Within DFT-PBEsol, BaScAuTe3 (Cmcm) is found to have a B_0 of 44 GPa.
Within DFT-r2SCAN, Cd3Pt4Hg (I4/mmm) (on the lattice of Cd3Pt4Zn) is found to have a calculated electronic band gap of 0.0 eV.
Sb2SeSTe (Cc) was studied in r2SCAN+D3(BJ) (remark: doubtful: it includes the strain energy of another functional's geometry), where its formation energy from the elements equals -0.2 eV atom⁻¹.
Within DFT-r2SCAN, SbGa2NAs2 (Imm2) is found to have a ρ of 5.659 g/cm^3, a mean nearest-neighbour (NN) spacing of 2.282 angstrom, a lattice parameter a of 3.694 angstrom, a b of 4.119 angstrom, a unit-cell edge length c of 16.40 angstrom and a mean Sb-site bond distance (CN = 2) of 2.251 angstrom.
Rh2In3 (P-3m1) was studied in DFT-HSE06, where its mean atomic volume equals 19 Å^3/atom.
MgZn6Se6Te (R3m) (on the lattice of MgCd6Se6Te) was studied in DFT-r2SCAN, where its calculated minimum direct energy gap equals 0.473 eV.
Within DFT-PBEsol, ordered Ge0.5Si0.5 (P4/nmm) (on the lattice of PdSi) is found to have a ρλ along the c-axis of 4.493 10⁻¹⁶ Ω m².
Within SevenNet-0 (machine-learned potential), RbTaN2 (R-3m) is found to have a stiffness matrix element C44 of 36.21 GPa, a polycrystalline Poisson's ratio ν (Hill average) of 0.309, a polycrystalline longitudinal sound velocity of 5.190 km/s, an isotropic aggregate V_S of 2.728 km/s and a θ_D from the mean sound velocity of 368.7 K.
Within DFT-PBEsol, ordered CdI1.5Cl1.5 (C2) (+1% biaxial strain in the (001) plane) is found to have a lattice parameter a of 12.74 angstrom, a b of 6.545 angstrom, a unit-cell edge length c of 10.23 angstrom, a ρ of 3.461 g/cm^3, a mean nearest-neighbour (NN) spacing of 2.572 angstrom and a minimum first-shell coordination distance d_min of Cl of 2.489 angstrom.
Within SevenNet-l3i5 (machine-learned potential), SrScZn2Ga2 (P-3m1) is found to have a stiffness matrix element C44 of 20.31 GPa, a polycrystalline Poisson's ratio ν (Hill average) of 0.317, a polycrystalline longitudinal sound velocity of 4.095 km/s, an isotropic aggregate V_S of 2.120 km/s and a θ_D from the mean sound velocity of 254.6 K.
Within optB88-vdW, ordered Cd0.2Zn0.8S0.4Te0.6 (R3m) is found to have a mean atomic volume of 27 Å^3/atom.
Within DFT-HSE06, CaNi2Si (R-3m) is found to have a N(E) within ~0.2 eV of E_F of 0.399 states/eV per atom and a mean Fermi speed of 7.084 10⁵ m/s.
Within EAM (force field), TaNi2Cu (Pmmm) (remark: doubtful: it relaxed to a cell whose proportions differ from the given one's by over 8%) is found to have a B_0 of 158 GPa.
TaPd2 (Cmcm) (-0.8% biaxial strain in the (001) plane) was studied in DFT-HSE06 (remark: doubtful), where its strain energy per atom equals 2.984 meV per atom and its half-trace of the in-plane stress tensor (compression negative) equals -3.905 GPa.
half-Heusler LiZnAs (F-43m) was studied in DFT-PBEsol, where its lattice thermal conductivity at 300 K, averaged over x, y and z equals 6.780 W/(m K) and its directionally averaged lattice thermal conductivity at 300 K without isotope scattering equals 6.949 W/(m K).
La2YCu3O6 (C2/m) was studied in SevenNet-0+D3(BJ) (machine-learned potential), where its G_VRH equals 22.04 GPa, its E_VRH equals 61.87 GPa, its highest Gamma-point phonon wavenumber of the calculated cell equals 690.5 cm^-1, its energy of mixing ΔE_mix (reference states: LaCuO2 and YCuO2, both in space group R-3m) equals 8.307 meV per atom, its polycrystalline Poisson's ratio ν (Hill average) equals 0.403 and its polycrystalline longitudinal sound velocity equals 5.067 km/s.
Within DFT-HSE06, SrMgCuZn (R3m) is found to have a N(E) within ~0.2 eV of E_F of 0.495 states/eV per atom and a mean Fermi speed of 6.733 10⁵ m/s.
Within HISS, ordered Mg0.25Cd0.25Zn0.5Se0.5S0.5 (C2) (-2.25% biaxial strain in the (001) plane) is found to have a mean atomic volume of 23 Å^3/atom.
NSe2O (P-1) was studied in rVV10 (remark: without LO-TO splitting), where its ω_max(Γ) equals 765 cm^-1.
BaSrMgMoO6 (F-43m) (at 5 GPa) was studied in DFT-r2SCAN, where its lattice parameter a equals 7.914 angstrom, its ρ equals 5.912 g/cm^3, its mean nearest-neighbour (NN) spacing equals 2.101 angstrom, its minimum first-shell coordination distance d_min of Mo equals 1.910 angstrom, its d_max from Mo to its first coordination shell equals 1.910 angstrom and its ΔV/V_0 equals -3.273 %.
Mg3Rh2Ni (Cmmm) was studied in DFT-r2SCAN, where its lattice parameter a equals 4.303 angstrom, its b equals 12.92 angstrom, its unit-cell edge length c equals 3.111 angstrom, its ρ equals 6.479 g/cm^3 and its mean nearest-neighbour (NN) spacing equals 2.638 angstrom.
Within MACE-MPA-0 (machine-learned potential), SnHfO3 (R3m) (remark: without LO-TO splitting) is found to have an ω_max(Γ) of 540 cm^-1.
Ti4AgSiN2 (P-6m2) was studied in DFT-HSE06, where its lowest zone-centre optic mode frequency (negative when imaginary) equals 85.90 cm^-1.
Within DFT (LDA), Bi4Se2S (R-3m) (at 1.5 GPa) is found to have a N(E) within ~0.2 eV of E_F of 0.105 states/eV per atom.
Within DFT-PBEsol, RuCuAl2 (R3m) (remark: without LO-TO splitting) is found to have an ω_max(Γ) of 355 cm^-1.
Ga2AlPN2 (Imm2) was studied in DFT-r2SCAN, where its mean atomic volume equals 14 Å^3/atom.
Within PET-MAD-S 1.6+D3(BJ) (machine-learned potential), GaClBr2 (P1) (on the lattice of InClBr2) is found to have a lowest zone-centre optic mode frequency (negative when imaginary) of 58.66 cm^-1.
InSn3C3N (Pm) was studied in DFT-PBEsol, where its orientationally averaged effective hole mass (harmonic average) equals 0.195 m0, its G_VRH equals 80.04 GPa, its E_VRH equals 200.5 GPa, its polycrystalline Poisson's ratio ν (Hill average) equals 0.252 and its hardness (Vickers, empirical estimate) equals 12.09 GPa.
YLu5Ru4In2 (I4/mmm) was studied in DFT-r2SCAN, where its N(E) within ~0.4 eV of E_F equals 0.446 states/eV per atom, its highest Gamma-point phonon wavenumber of the calculated cell equals 196.8 cm^-1 and its energy of mixing ΔE_mix (reference states: Y3Ru2In and Lu3Ru2In, both in space group P4/mmm) equals 8.426 meV per atom.
Within DFT-HSE06, VHf2S2Se4 (C2) (remark: doubtful: it includes the strain energy of another functional's geometry) is found to have a formation energy from the elements of -1.3 eV atom⁻¹.
Within DFT-HSE06, Cu2Al (I4/mmm) (on the lattice of Au2Al) is found to have a lowest zone-centre optic mode frequency (negative when imaginary) of 89.50 cm^-1.
Within SevenNet-l3i5 (machine-learned potential), Fe2PtPd (P4/mmm) (+0.8% biaxial strain in the (001) plane) is found to have a lowest zone-centre optic mode frequency (negative when imaginary) of -75.56 cm^-1.